We ran HSE on the B_Ga–Mn_Ga center in GaN (gallium nitride) (charge -1, spin 5/2, about C1 symmetry, nucleus: N with 3 Ga at 1.91 Å and 1 Mn at 2.08 Å, 2.08 Å from the atom with the most spin) and found that its ¹⁴N isotropic hyperfine coupling constant is 1.54 MHz, its ¹⁴N dipolar HFCC A_dip (A∥ = A_iso + 2A_dip) is 0.35 MHz, its CQ(¹⁴N) is -1.57 MHz, its asymmetry parameter η is 0.06, its site spin magnetisation (Voronoi-cell integration) is 0.065 electrons and its l = 0 projected spin population in the atom's PAW sphere is 0.002 electrons.
When C on B's site next to a vacancy of B in BN (F-43m) (charge 0, spin 1, about Cs symmetry, nucleus: N with 3 B at 1.51 to 1.52 Å, with the most spin) is calculated with HSE, the ¹⁴N isotropic hyperfine coupling constant is 25.5 MHz, the ¹⁴N dipolar HFCC A_dip (A∥ = A_iso + 2A_dip) is 14.6 MHz, the CQ(¹⁴N) is 1.66 MHz, the asymmetry parameter η is 0.08, the site spin magnetisation (Voronoi-cell integration) is 0.546 electrons and the l = 0 projected spin population in the atom's PAW sphere is 0.025 electrons.
We ran r2SCAN on HSE06 geometries on the B_Al–Be_Al center in AlN (aluminum nitride) (charge 0, spin 1/2, about C1 symmetry, nucleus: N with 4 Al at 1.87 to 1.90 Å, 2.93 Å from the atom with the most spin) (remark: in a test radical the isotropic part was over 25% off the all-electron value) and found that its ¹⁴N isotropic hyperfine coupling constant is 2.42 MHz and its ¹⁴N dipolar HFCC A_dip (A∥ = A_iso + 2A_dip) is 1.59 MHz.
We ran DD-PBE0 on HSE06 geometries on a Re_Si center in β-Si₃N₄ (charge 0, spin 1/2, about Cs symmetry, nucleus: N with 2 Si at 1.72 Å and 1 Re at 2.04 Å, 2.04 Å from the atom with the most spin) and found that its ¹⁴N isotropic hyperfine coupling constant is -6.51 MHz, its ¹⁴N dipolar HFCC A_dip (A∥ = A_iso + 2A_dip) is 0.91 MHz, its CQ(¹⁴N) is -2.50 MHz and its site spin magnetisation (Voronoi-cell integration) is 0.033 electrons.
When the Al_Zr–N_O center in HfZrO₄ (hafnium zirconium oxide) (#7) (polar orthorhombic phase, Hf and Zr in alternate (001) planes, charge +1, spin 1/2, on the O site with 1 Hf and 2 Zr at a mean 2.11 Å, about C1 symmetry, nucleus: N with 1 O at 1.41 Å, 1 Al at 1.93 Å and 1 Hf at 2.34 Å, part of the defect and with the most spin) is calculated with r2SCAN on HSE06 geometries (remark: in a test radical the isotropic part was over 25% off the all-electron value), the ¹⁴N isotropic hyperfine coupling constant is 59.5 MHz and the ¹⁴N dipolar HFCC A_dip (A∥ = A_iso + 2A_dip) is 42.5 MHz.
When the Al_Zr–N_O center in monoclinic ZrO₂ (charge +1, spin 1/2, on the O site with 3 Zr at a mean 2.09 Å, about C1 symmetry, nucleus: N with 1 O at 1.39 Å, 1 Al at 1.93 Å and 1 Zr at 2.24 Å, part of the defect and with the most spin) is calculated with PBEsol on HSE06 geometries (remark: this charge is never the stable one), the ¹⁴N isotropic hyperfine coupling constant is 20.6 MHz, the ¹⁴N dipolar HFCC A_dip (A∥ = A_iso + 2A_dip) is 37.1 MHz, the CQ(¹⁴N) is -5.94 MHz and the site spin magnetisation (Voronoi-cell integration) is 0.722 electrons.
We ran DD-PBE0 on HSE06 geometries on F on O's site next to N on O's site in θ-Al2O3 (C2/m) (charge -1, spin 1/2, on the O site with 3 Al at a mean 1.83 Å and the O site with 4 Al at a mean 1.93 Å, about C1 symmetry, nucleus: N with 4 Al at 1.81 to 1.91 Å, part of the defect, 4.23 Å from the atom with the most spin) (remark: this charge is never the stable one) and found that its ¹⁴N isotropic hyperfine coupling constant is 1.75 MHz, its ¹⁴N dipolar HFCC A_dip (A∥ = A_iso + 2A_dip) is 0.14 MHz, its CQ(¹⁴N) is -0.58 MHz and its site spin magnetisation (Voronoi-cell integration) is 0.002 electrons.
When the N_O–N_O center in anatase (TiO₂) (charge +1, spin 1/2, about Cs symmetry, nucleus: N with 1 N at 1.31 Å and 3 Ti at 2.05 to 2.23 Å, part of the defect and with the most spin) is calculated with PBEsol on HSE06 geometries (remark: this charge is never the stable one), the ¹⁴N isotropic hyperfine coupling constant is 3.76 MHz, the ¹⁴N dipolar HFCC A_dip (A∥ = A_iso + 2A_dip) is 14.7 MHz, the CQ(¹⁴N) is -2.33 MHz and the site spin magnetisation (Voronoi-cell integration) is 0.304 electrons.
We ran DD-PBE0 on HSE06 geometries on the N_O–Y_Ge center in hexagonal GeO₂ (charge 0, spin 1, about C1 symmetry, nucleus: N with 1 Ge at 1.87 Å and 1 Y at 2.56 Å, part of the defect and with the most spin) and found that its ¹⁴N isotropic hyperfine coupling constant is 19.3 MHz, its ¹⁴N dipolar HFCC A_dip (A∥ = A_iso + 2A_dip) is -22.3 MHz, its CQ(¹⁴N) is -3.80 MHz and its site spin magnetisation (Voronoi-cell integration) is 1.889 electrons.
When the Ga_Sn–N_O center in rutile SnO₂ (charge -1, spin 1/2, about C2v symmetry, nucleus: N with 1 Ga at 2.03 Å and 2 Sn at 2.11 Å, part of the defect and with the most spin) is calculated with DD-PBE0 on HSE06 geometries, the ¹⁴N isotropic hyperfine coupling constant is 30.3 MHz, the ¹⁴N dipolar HFCC A_dip (A∥ = A_iso + 2A_dip) is 41.5 MHz, the CQ(¹⁴N) is 4.22 MHz and the site spin magnetisation (Voronoi-cell integration) is 0.942 electrons.